1. SrAuBi in #216, V_Sr^0 center, 24-atom supercell, referenced to the pure elements: PET-MAD-S 1.6 (machine-learned potential) formation energy E_f 3.3 eV
2. Cu3Si2 in #166, (10-11) surface, film thickness 6.9 Å: PBEsol workfunction 4.5 eV
3. TiTaAl in P63/mmc, (10-10) surface, 3.9 Å film: r2SCAN calculated energy band gap 0.0 eV
4. SrAgTeF in P4/nmm, (100) surface, 4.3 Å film: LDA valence band maximum below the vacuum level 4.0 eV
5. Ga3Al3PAs5 in #6, V_Ga^0 center (next to 3 As and 1 P), supercell of 24 atoms: r2SCAN calculated widest DOS gap near the Fermi level EF 1.069 eV, calculated ε(lowest unoccupied) − ε(highest occupied) 0.000 eV
6. MgCoZn11 in #2: r2SCAN density of states within about 0.4 eV of the Fermi energy 0.327 states/eV per atom
7. Au2Cu, film with its surfaces parallel to the (001) planes, roughly 11 Å in thickness, outermost Au sites occupied by Pd: LDA density of states within about 0.2 eV of the Fermi energy 0.511 states/eV per atom
8. IrRhNi2Al4 in #123, (1 1 0) surface, film thickness 10.4 Å: PBEsol surface formation energy 1.9 J/m^2
9. Ca2MgAu3Al4 in #21: r2SCAN+SOC density of states within about 0.4 eV of the Fermi energy 0.462 states/eV per atom
10. V2GaC in #194, Fe_V center, 6.25% Fe doping: PBEsol+DMFT largest persistent d-electron local moment in the paramagnet 0.749 Bohr magnetons, largest instantaneous d-shell magnetic moment 1.932 Bohr magnetons
11. Cu3AsS4 in #215, K_i^0 center, 32-atom supercell, referenced to the pure elements: r2SCAN formation energy E_f 1.1 eV
12. MoPt2-type WPt2, Bi_W center, sublattice concentration 1/9: N12 density of states within about 0.4 eV of the Fermi energy 0.546 states/eV per atom